GeTe (No. 160), (0001) surface plane, polar rhombohedral structure, 18.4 Å slab, relaxed in the 1×1 cell, cut between atomic planes 2.24 Å apart, with Ge outermost on one side and Te on the other, on the side cut with Te outermost, for the outermost Te atom | DFT (r2SCAN) (remark: may depend on the slab's thickness) | outward relaxation relative to the bulk-terminated position: 0.11 angstrom | in-plane displacement from the bulk position: 0.00 angstrom | partial charge from Bader analysis: -0.35 e | shortest Te-Ge interatomic distance: 2.794 angstrom
TiB2 (P6/mmm), (10-11) surface, AlB2-type structure, 16.3 Å slab, relaxed in the 1×1 cell, cut between atomic planes 1.36 Å apart, with B outermost on both sides, for the Ti atom 2.31 Å below the outermost atom | DFT (r2SCAN) | outward relaxation relative to the bulk-terminated position: -0.03 angstrom | in-plane displacement from the bulk position: 0.01 angstrom | partial charge from Bader analysis: 1.51 e | shortest Ti-B interatomic distance: 2.315 angstrom
HfC (No. 225), (100) surface plane, 16.2 Å slab, relaxed in the 1×1 cell, cut between atomic planes 2.32 Å apart, with Hf and C outermost on both sides, for the Hf atom 0.08 Å below the outermost atom | DFT (r2SCAN) | outward relaxation relative to the bulk-terminated position: -0.08 angstrom | in-plane displacement from the bulk position: 0.00 angstrom | partial charge from Bader analysis: 1.99 e | shortest Hf-C interatomic distance: 2.219 angstrom
TiO<sub>2</sub> (No. 136), (111) surface plane, rutile-type structure, 15.3 Å slab, relaxed in the 1×1 cell, a corrugated cut whose sides interlock by 0.24 Å, with O outermost on both sides, on one of the slab's two faces, for the outermost O atom | DFT (r2SCAN) (remark: may depend on the slab's thickness; the clean faces are a reconstruction, which may need heat to form) | lowest of the 2 distinct outward atomic displacements from the truncated-bulk position: 0.11 angstrom | outward displacement from the bulk site, higher of its 2 distinct values: 0.18 angstrom | minimum of 2 distinct lateral relaxations relative to the bulk site: 0.15 angstrom | lateral relaxation from the bulk lattice site (higher of 2 distinct values): 0.72 angstrom | q<sub>Bader</sub> (lower of 2 distinct values): -1.09 e | q<sub>Bader</sub> (higher of 2 distinct values): -0.84 e
Ta (No. 229), kink in the [001]-oriented step on the (110) surface, unreconstructed, from the vicinal (14 7 -1) surface with kinks 11.5 Å apart and terraces 7.0 Å wide, mean over the Ta atoms with 13 neighbours within 3.41 Å | DFT (PBEsol) | outward displacement from the bulk position normal to the vicinal surface: -0.05 angstrom | mean bond-length relaxation (d − d<sub>bulk</sub>)/d<sub>bulk</sub>: -1.0 % | occupied d-band center relative to the Fermi level: -1.85 eV
SnS<sub>2</sub> (No. 164), (0001) surface plane, 1T polytype, 17.9 Å slab, relaxed in the 1×1 cell, cut between atomic planes 3.03 Å apart, with S outermost on both sides, for the outermost S atom | r2SCAN+rVV10 | outward relaxation relative to the bulk-terminated position: 0.00 angstrom | in-plane displacement from the bulk position: 0.00 angstrom | partial charge from Bader analysis: -0.84 e | shortest S-Sn interatomic distance: 2.572 angstrom
Ga<sub>2</sub>O<sub>3</sub> (No. 167), (0001) surface plane, corundum-type structure, 17.9 Å slab, relaxed in the 1×1 cell, cut between atomic planes 0.60 Å apart, with Ga outermost on both sides, for the Ga atom 0.99 Å below the outermost atom | DFT (r2SCAN) | outward relaxation relative to the bulk-terminated position: -0.05 angstrom | in-plane displacement from the bulk position: 0.00 angstrom | partial charge from Bader analysis: 1.98 e | shortest Ga-O interatomic distance: 1.892 angstrom
MoP (No. 187), (11-20) surface plane, WC-type structure, 16.2 Å slab, relaxed in the 1×1 cell, cut between atomic planes 1.62 Å apart, with Mo and P outermost on both sides, for the Mo atom 1.77 Å below the outermost atom | DFT (r2SCAN) (remark: r2SCAN probably overstates the clean faces' magnetism; may depend on the slab's thickness) | outward relaxation relative to the bulk-terminated position: -0.01 angstrom | in-plane displacement from the bulk position: 0.01 angstrom | partial charge from Bader analysis: 0.80 e | shortest Mo-P interatomic distance: 2.434 angstrom | on-site magnetic moment m: 0.10 μB
Rh (No. 225), kink in a densely packed, square-faceted step of type A on the (111) facet, unreconstructed, from the vicinal (15 13 23) surface with kinks 12.0 Å apart and terraces 8.7 Å wide, for the Rh atom with 6 neighbours within 3.20 Å | DFT (PBEsol) | outward displacement from the bulk position normal to the vicinal surface: -0.15 angstrom | mean bond-length relaxation (d − d<sub>bulk</sub>)/d<sub>bulk</sub>: -2.8 % | occupied d-band center relative to the Fermi level: -2.21 eV
Al<sub>3</sub>Zr (No. 139), (100) surface plane, D023 structure, 16.0 Å slab, relaxed in the 1×1 cell, cut between atomic planes 2.00 Å apart, with Zr and Al outermost on both sides, for the Zr atom 0.13 Å below the outermost atom | DFT (r2SCAN) | outward relaxation relative to the bulk-terminated position: 0.02 angstrom | in-plane displacement from the bulk position: 0.09 angstrom | partial charge from Bader analysis: 0.92 e | shortest Zr-Al interatomic distance: 2.809 angstrom
SnCu<sub>3</sub> (No. 59), (001) surface plane, D0a structure, axes b < c < a, 19.1 Å slab, relaxed in the 1×1 cell, cut between atomic planes 1.51 Å apart, with Sn outermost on both sides, for the Cu atom 0.45 Å below the outermost atom | DFT (r2SCAN) | outward relaxation relative to the bulk-terminated position: -0.14 angstrom | in-plane displacement from the bulk position: 0.00 angstrom | partial charge from Bader analysis: -0.03 e | nearest-neighbour Cu-Cu distance: 2.482 angstrom
Mo (No. 229), kink in the [-111]-oriented step on the (211) surface, unreconstructed, from the vicinal (15 7 10) surface with kinks 8.1 Å apart and terraces 11.6 Å wide, for the Mo atom with 7 neighbours within 3.25 Å | DFT (PBEsol) | outward displacement from the bulk position normal to the vicinal surface: -0.25 angstrom | mean bond-length relaxation (d − d<sub>bulk</sub>)/d<sub>bulk</sub>: -4.3 % | occupied d-band center relative to the Fermi level: -2.12 eV